Simulation summary

Calculations on Cl2Ni2O3Te (space group #11) with r2SCAN+U+rVV10 yield a bulk modulus B of 57 GPa.